In9Ni2K (P6/mmm), neutral Ni vacancy (V_Ni), 24-atom cell, from the pure elements | PBEsol | ΔE_f: 0.76 eV
Pd2KCs3Cl8 (Fmmm) | PBEsol | density: 3.242 g/cm³ | average nearest-neighbor distance: 2.611 angstrom | a-axis lattice constant: 8.996 angstrom | unit-cell edge length b: 14.24 angstrom | unit cell dimension c: 14.95 angstrom | average nearest-neighbor distance around Cs (CN = 8): 3.480 angstrom
VGaGe2 (P3m1) | PET-OMat-S (machine-learned potential) (remark: without LO-TO splitting) | highest optical phonon frequency at Γ: 303 cm^-1
WZrSi (P-62m) | PBE | density of states within about 0.4 eV of the Fermi energy: 0.821 states/eV per atom
BiSbTe3 (Cm), atomically thin sheet, 1 layer | SevenNet-0+D3(BJ) (machine-learned potential) | cleaving energy: 0.43 J m⁻²
W2NbC2N (P3m1) | PBE | density of states within about 0.4 eV of the Fermi energy: 0.186 states/eV per atom
BiYO4 (I4_1/amd), Lu substitutional on Y (Lu_Y), 1 in 4 | r2SCAN | substitutional energy: 0.31 eV
zinc-blende cuprous bromide, (1 1 0) surface, 3.9 Å film | PW91 | surface energy γ: 0.11 J m⁻²
iron tetraboride (FeB4), thin film exposing the (010) face, about 8 Å thick, with P for the outermost B | PBE | density of states within about 0.2 eV of the Fermi energy: 0.363 states/eV per atom | spin polarization near the Fermi level: -17.05 % | maximum local spin moment: 0.856 μB
L10 NiZn (P4/mmm), (110) surface, 5.8 Å film | PBE | average nearest-neighbor distance: 2.473 angstrom | separation of the film's two opposite outermost atomic planes: 4.012 angstrom | min. internuclear distance: 2.417 angstrom
aluminium nitride (AlN) (F-43m), (1 1 0) surface, 9.3 Å film | HSE06@PBE | ionisation energy: 6.58 eV; vs measured: AlN (P63mc): ionisation energy 9.5 eV (air-exposed epitaxial film, unchanged after sputter and anneal, synchrotron ARUPS)
BaO2 (Pnma) | r2SCAN+rVV10 | theoretical width of the largest electronic gap close to E_F: 4.023 eV | theoretical gap between the highest occupied and lowest unoccupied levels: 4.023 eV